crystal  symmetry  case  theory  remark  result  experiment
Sc2Te3  R-3m  sheet, 3 layers  HSE  -  conduction band minimum below the vacuum level 4.6 eV  -
PdRuSi  P-62m  -  LAK  doubtful: it includes the strain energy of another functional's geometry  ΔHf -0.4 eV atom⁻¹  -
iron diantimonide (001) surface  Pnnm  7.8 Å thick  GGA-PBE  doubtful  vacuum work function 4.0 eV  -
GeO8Si2Sn  P1  -  rigid-ion Morse (force field)  -  bulk modulus 23 GPa  -
4Hc-TaSe2  P63mc  -  rev-vdW-DF2  doubtful: it includes the strain energy of another functional's geometry  ΔHf -0.8 eV atom⁻¹  -
Cu2HfSb4Sr  P4mm  Vac_Sb^{0} (site 2 of 3), pure-element reservoirs, 32-atom supercell  MACE-MPA-0 (machine-learned potential)  -  formation enthalpy 0.7 eV  -
SSc2SeTe  -  2D slab  PET-OMAD-S (machine-learned potential)  -  ΔHf -1.5 eV atom⁻¹  -
GaTi2  P6_3/mmc  In_Ga, 1 out of 12  GGA-PBEsol  -  density of states within about 0.4 eV of the Fermi energy 1.079 states/eV per atom  -
HfZrN2  P4/mmm  (110) surface, 11.4 Å film  WC  -  density of states within about 0.2 eV of the Fermi energy 0.322 states/eV per atom  -
Sb4S3Te3  Cm  neutral S vacancy (site 2 of 3), 30-atom cell, from the pure elements  PBE+D3(BJ)  -  formation enthalpy 2.0 eV  -
lithium niobite (LiNbO2)  -  (11-20) surface, 7.2 Å thick  r2SCAN+D3(BJ)-ATM  doubtful: it includes the strain energy of another functional's geometry  E_surf 2.6 J/m²  -
rock-salt SrO  Fm-3m  (001) surface, 15.4 Å film  GGA-PBEsol  -  E_surf 0.6 J/m²  -
AlN3Sc2 (001) surface  Cmcm  8.7 Å thick  HSE  -  calculated direct band gap 1.804 eV  -
rock-salt silver monochloride (001) surface  Fm-3m  10.9 Å thick  GGA-PBEsol  -  ionization potential 5.4 eV  AgCl (Fm-3m): ionisation energy = 6 eV (photoemission threshold)
HfO4Sn (100) surface  Cmmm  13.7 Å thick  GGA-PBE  -  E_surf 0.9 J/m²  -
indium(II) sulfide  -  Sb_S in a sheet, 12.5% Sb doping  GGA-PBE  doubtful  vacuum work function 5.9 eV  -